Hf2IrHg in #129 / r²SCAN / bulk modulus: 131 GPa
Mg2ZrSn2Se8 in #19, (011) surface plane / r²SCAN / surface energy σ: 0.3 J/m²